Simulation summary

| Formula | Space group | Case | Method | Result |
|---|---|---|---|---|
| rock-salt PbTe | Fm-3m | +1.5% biaxial strain in the (001) plane | PBEsol | E<sub>strain</sub> 5.698 meV atom⁻¹; mean in-plane stress σ<sub>∥</sub> (positive = tensile) 1.758 GPa |
| cubic ScN | - | -3.6% (001) biaxial strain, out-of-plane dimension fixed | CHGNet 0.3.0 (machine-learned potential) | E<sub>strain</sub> 37.12 meV atom⁻¹; mean in-plane stress σ<sub>∥</sub> (positive = tensile) -17.35 GPa |
| L12 ZrIr<sub>3</sub> | - | ε<sub>biax</sub> = -1.5% in the (001) plane | PET-OMAD-S (machine-learned potential) | E<sub>strain</sub> 9.194 meV atom⁻¹; mean in-plane stress σ<sub>∥</sub> (positive = tensile) -6.599 GPa |
| KLiSe | P4/nmm, tetragonal | ε<sub>biax</sub> = +1.5% in the (110) plane | AM05 | E<sub>strain</sub> 1.532 meV atom⁻¹; mean in-plane stress σ<sub>∥</sub> (positive = tensile) 0.735 GPa |
| rocksalt CaS | Fm-3m, cubic | +1.6% (111) biaxial strain, out-of-plane dimension fixed | PET-OMat-S (machine-learned potential) | E<sub>strain</sub> 4.683 meV atom⁻¹; mean in-plane stress σ<sub>∥</sub> (positive = tensile) 1.942 GPa |
| NaInO<sub>2</sub> | R-3m, rhombohedral | ε<sub>biax</sub> = +1.2% in the (0001) plane | SevenNet-l3i5 (machine-learned potential) | E<sub>strain</sub> 2.840 meV atom⁻¹; mean in-plane stress σ<sub>∥</sub> (positive = tensile) 2.876 GPa |
| graphite (C) | P6<sub>3</sub>/mmc, hexagonal | ε<sub>biax</sub> = +2.4% in the (0001) plane | optB88-vdW | E<sub>strain</sub> 36.32 meV atom⁻¹; mean in-plane stress σ<sub>∥</sub> (positive = tensile) 26.22 GPa |
| wurtzite ZnS | P63mc | +3% biaxial strain in the (0001) plane, other dimensions held | LDA | E<sub>strain</sub> 19.01 meV atom⁻¹; mean in-plane stress σ<sub>∥</sub> (positive = tensile) 5.333 GPa |
| cubic CeO<sub>2</sub> | - | +2% (001) biaxial strain, out-of-plane dimension fixed | SevenNet-0 (machine-learned potential) | E<sub>strain</sub> 13.47 meV atom⁻¹; mean in-plane stress σ<sub>∥</sub> (positive = tensile) 7.702 GPa |
| D03 Cu<sub>3</sub>Al | - | ε<sub>biax</sub> = +1.6% in the (001) plane | PET-OMat-S (machine-learned potential) | E<sub>strain</sub> 0.911 meV atom⁻¹; mean in-plane stress σ<sub>∥</sub> (positive = tensile) 0.850 GPa |
| InAl<sub>2</sub>P<sub>2</sub>As | I-4m2, tetragonal | ε<sub>biax</sub> = -3% in the (001) plane | GFN1-xTB (tight binding) | E<sub>strain</sub> 10.33 meV atom⁻¹; mean in-plane stress σ<sub>∥</sub> (positive = tensile) -2.514 GPa |
| monteponite (CdO) | - | ε<sub>biax</sub> = +0.75% in the (111) plane | PBE+D3(BJ) | E<sub>strain</sub> 0.907 meV atom⁻¹; mean in-plane stress σ<sub>∥</sub> (positive = tensile) 1.401 GPa |
| ZrPtGe | F-43m, cubic | +2% (111) biaxial strain, out-of-plane dimension fixed | PBEsol | E<sub>strain</sub> 15.82 meV atom⁻¹; mean in-plane stress σ<sub>∥</sub> (positive = tensile) 6.737 GPa |
| alpha-Ta | - | ε<sub>biax</sub> = +0.5% in the (001) plane | PET-MAD-S 1.6 (machine-learned potential) | E<sub>strain</sub> 0.373 meV atom⁻¹; mean in-plane stress σ<sub>∥</sub> (positive = tensile) 0.607 GPa |
| HfNiGe | F-43m, cubic | ε<sub>biax</sub> = -3.6% in the (001) plane | PET-OMat-S (machine-learned potential) | E<sub>strain</sub> 41.23 meV atom⁻¹; mean in-plane stress σ<sub>∥</sub> (positive = tensile) -11.47 GPa |
| Ga<sub>3</sub>NP<sub>2</sub> | I-4m2, tetragonal | ε<sub>biax</sub> = +1.5% in the (001) plane | PET-OMat-S (machine-learned potential) | E<sub>strain</sub> 3.936 meV atom⁻¹; mean in-plane stress σ<sub>∥</sub> (positive = tensile) 2.361 GPa |
| delafossite CuAlO<sub>2</sub> | R-3m, rhombohedral | ε<sub>biax</sub> = +1% in the (0001) plane | PBEsol | E<sub>strain</sub> 1.681 meV atom⁻¹ |
| δ′-NbN | - | ε<sub>biax</sub> = -1% in the (0001) plane | PET-MAD-S 1.6 (machine-learned potential) | E<sub>strain</sub> 4.210 meV atom⁻¹; mean in-plane stress σ<sub>∥</sub> (positive = tensile) -6.441 GPa |
| ZnSiN<sub>2</sub> | R3m, rhombohedral | ε<sub>biax</sub> = -3% in the (0001) plane | revPBE+D3(BJ) | E<sub>strain</sub> 24.74 meV atom⁻¹; mean in-plane stress σ<sub>∥</sub> (positive = tensile) -13.36 GPa |
| perovskite KTaO<sub>3</sub> | - | -3% uniaxial deformation along [001] | rVV10 | E<sub>strain</sub> 16.31 meV atom⁻¹; σ (uniaxial, tension positive) -13.79 GPa |
| InGaN2 | R3m | +0.5% uniaxial strain along [0001] | GFN1-xTB (tight binding) | E<sub>strain</sub> 0.120 meV atom⁻¹; σ (uniaxial, tension positive) 0.553 GPa |
| carobbiite (KF) | - | ε<sub>biax</sub> = -1% in the (001) plane | PET-OMat-S (machine-learned potential) | E<sub>strain</sub> 0.863 meV atom⁻¹; mean in-plane stress σ<sub>∥</sub> (positive = tensile) -0.718 GPa |
| alpha-GeTe | R3m, rhombohedral | +2% (0001) biaxial strain, out-of-plane dimension fixed | PET-OMAD-S (machine-learned potential) | E<sub>strain</sub> 6.993 meV atom⁻¹; mean in-plane stress σ<sub>∥</sub> (positive = tensile) 2.017 GPa |
| β1-Ni<sub>3</sub>Si | - | +0.8% uniaxial deformation along [111] | GFN1-xTB (tight binding) | E<sub>strain</sub> 0.250 meV atom⁻¹; σ (uniaxial, tension positive) 0.403 GPa |
| B2 PdCu | - | +2.4% (001) biaxial strain, out-of-plane dimension fixed | MEAM (force field) | E<sub>strain</sub> 14.42 meV atom⁻¹; mean in-plane stress σ<sub>∥</sub> (positive = tensile) 7.110 GPa |
| hexagonal ReB<sub>2</sub> | P6<sub>3</sub>/mmc, hexagonal | +0.5% uniaxial deformation along [0001] | PET-OMAD-S (machine-learned potential) | E<sub>strain</sub> 0.603 meV atom⁻¹; σ (uniaxial, tension positive) 4.176 GPa |
| Pt<sub>2</sub>Ga<sub>3</sub> | P-3m1, trigonal | +1.5% (0001) biaxial strain, out-of-plane dimension fixed | PET-MAD-S 1.6 (machine-learned potential) | E<sub>strain</sub> 6.622 meV atom⁻¹; mean in-plane stress σ<sub>∥</sub> (positive = tensile) 4.133 GPa |
| B<sub>2</sub>AsSb | P-4m2, tetragonal | +3.6% (001) biaxial strain, out-of-plane dimension fixed | PBE+D4 | E<sub>strain</sub> 33.18 meV atom⁻¹; mean in-plane stress σ<sub>∥</sub> (positive = tensile) 8.732 GPa |
| wurtzite AlN | P63mc | -1% biaxial strain in the (0001) plane | PBEsol | E<sub>strain</sub> 3.334 meV atom⁻¹; mean in-plane stress σ<sub>∥</sub> (positive = tensile) -4.676 GPa |
| ScGaN2 | P3m1 | +3% biaxial strain in the (0001) plane | RPBE | E<sub>strain</sub> 15.38 meV atom⁻¹; mean in-plane stress σ<sub>∥</sub> (positive = tensile) 5.677 GPa |
| InAlP<sub>2</sub> | P-4m2, tetragonal | ε<sub>biax</sub> = +0.8% in the (100) plane | GFN1-xTB (tight binding) | E<sub>strain</sub> 1.140 meV atom⁻¹; mean in-plane stress σ<sub>∥</sub> (positive = tensile) 0.968 GPa |
| diamond cubic Sn | - | ε<sub>biax</sub> = +3% in the (001) plane | PET-OMAD-S (machine-learned potential) | E<sub>strain</sub> 9.491 meV atom⁻¹; mean in-plane stress σ<sub>∥</sub> (positive = tensile) 1.275 GPa |